First-principles data

crystal  case  method  remark  result
isolated slab with 8 metal-atom layers built from bulk ferroelectric Pca21 HfO$_2$ in the (101) orientation  c as polar axis, positive polar surface functionalized with OH⁻ and negative one with H⁺, areal density 1 per 36 Å² each  r²SCAN+rVV10  not checked against measurements  average bond length d$_{avg}$ in cation layer 1 counted from the face on the positive side of the polarization 2.071 Å; average bond length d$_{avg}$ in cation layer 2 counted from the face on the positive side of the polarization 2.159 Å; average bond length d$_{avg}$ in cation layer 3 counted from the face on the positive side of the polarization 2.141 Å; average bond length d$_{avg}$ in cation layer 4 counted from the face on the positive side of the polarization 2.132 Å; average bond length d$_{avg}$ in cation layer 5 counted from the face on the positive side of the polarization 2.132 Å; average bond length d$_{avg}$ in cation layer 6 counted from the face on the positive side of the polarization 2.131 Å
vacuum-separated ZrO$_2$ (111) slab containing 4 cation planes and constructed from the nonpolar orthorhombic structure (space group Pbcn)  orientation given in the axes of a 5.0 × 5.6 × 5.2 Å cell, both faces clean  r²SCAN+rVV10  not checked against measurements; the Pbcn crystal isn't quite a minimum; it may have no barrier to the lower form; only metastable  mean nearest-neighbor cation–anion distance in cation layer 1 from the surface (two-face average) 2.066 Å; mean nearest-neighbor cation–anion distance in cation layer 2 from the surface (two-face average) 2.095 Å
isolated slab with 6 metal-atom layers built from bulk ferroelectric Pca21 Hf$_{0.5}$Zr$_{0.5}$O$_2$ in the (001) orientation  polar axis c, Hf and Zr in alternate planes, with 1 × (3 O replaced by 2 N) on each face per 26 Å² cell, faces named by its polarization as cut  r²SCAN+rVV10  not checked against measurements; the film left that phase as it relaxed, and what it became depends on the search  average bond length d$_{avg}$ in cation layer 1 counted from the face on the positive side of the polarization 2.074 Å; average bond length d$_{avg}$ in cation layer 2 counted from the face on the positive side of the polarization 2.104 Å; average bond length d$_{avg}$ in cation layer 3 counted from the face on the positive side of the polarization 2.122 Å; average bond length d$_{avg}$ in cation layer 4 counted from the face on the positive side of the polarization 2.121 Å; average bond length d$_{avg}$ in cation layer 5 counted from the face on the positive side of the polarization 2.105 Å; average bond length d$_{avg}$ in cation layer 6 counted from the face on the positive side of the polarization 2.073 Å